DFT results

Within LC-ωPBE, tellurium-site chlorine (next to 3 Na, 1 Sr and 2 Th) in sodium strontium thorium telluride Na2SrThTe4 in #10 (1 in 16) is found to have a theoretical energy gap between occupied and unoccupied states of 4.652 eV, a total spin moment per cell of 1 μB and a largest on-site spin moment of 0.258 μB.

the cesium calcium manganese fluoride Cs2CaMnF6 in #225 was studied in LDA, where its largest on-site spin moment equals 4.856 μB.

Within PBEsol, NiSbAs in Pmn21 is found to have a cell volume per atom of 18.2 Å^3/atom.

The (001) surface of Ba2Si3O8 in P21/c (13.9 Å film) was studied in HSE06, where its average nearest-neighbor distance equals 1.750 Å, its slab thickness between the outermost nuclei equals 12.88 Å and its shortest interatomic distance equals 1.539 Å.

Zn2SiO4 in P-3m1 was studied in HSE12, where its theoretical largest gap near E_F equals 4.861 eV and its theoretical energy gap between occupied and unoccupied states equals 4.861 eV. Experimentally, Zn2SiO4 (willemite, R-3) has a band gap of 5.4 eV.

Within revPBE0, Cs2MgBr3Cl in #71 is found to have a theoretical bandgap of 5.90 eV.

Pb2CGe in #160 was studied in PBEsol, where its density of electronic states g(E) within roughly 0.2 eV on either side of the Fermi level equals 0.259 states/eV per atom and its mean Fermi velocity ⟨v_F⟩ equals 5.694 10⁵ m/s.

Within PBEsol, the (11-20) surface of Fe4Ni3 in R3m (4.9 Å film) is found to have a total magnetic moment per atom of 1.86 Bohr magnetons per atom.

Carbon-site nitrogen (next to 1 Hf, 2 Nb and 3 Ta) in ordered HfTa1.5Nb1.5C4 in #12 (12.5% N) was studied in HSE06, where its density of electronic states g(E) within roughly 0.4 eV on either side of the Fermi level equals 0.236 states/eV per atom.

intermetallic Ta4Mo3Ir in #47 was studied in PBEsol+DMFT, where its largest paramagnetic-state d-shell local moment at long times equals 0.062 μB and its largest instantaneous d-shell magnetic moment equals 1.705 μB.

Within r²SCAN+D4+SOC, the (10-10) surface of gold bismuth antimonide AuBi2Sb in #166 (5.0 Å film) is found to have a density of electronic states g(E) within roughly 0.2 eV on either side of the Fermi level of 0.346 states/eV per atom.

A 2D form of PtTeSe4 in #12 (2 layers) was studied in HSE06+D3(BJ), where its theoretical smallest direct gap equals 0.637 eV.

Within AM05, a neutral hydrogen interstitial in scandium tin oxide Sc6Sn2O in #164 (27-atom cell, from the pure elements) (remark: doubtful: it includes the strain energy of another functional's geometry) is found to have a formation energy of -0.83 eV.

Within PBEsol, iron-site chromium (13-fold site) in epsilon-Fe5Al8 (1 in 10) is found to have a unit-cell edge length a of 8.740 Å, an average of the 13 shortest interatomic distances from the doping site of 2.679 Å and a relative variation of the volume per atom of 0.521 %.

Cobalt-site zinc in Heusler MnCo2Ge (1 in 16) was studied in r²SCAN+rVV10, where its density of electronic states g(E) within roughly 0.4 eV on either side of the Fermi level equals 0.323 states/eV per atom, its spin polarisation near the Fermi level equals 46.15 %, its total spin moment per cell equals 42.98 μB and its largest on-site spin moment equals 3.354 μB.

The (11-20) surface of intermetallic Au2SnBi in #187 (6.7 Å film) was studied in BLYP, where its density of electronic states g(E) within roughly 0.2 eV on either side of the Fermi level equals 0.477 states/eV per atom.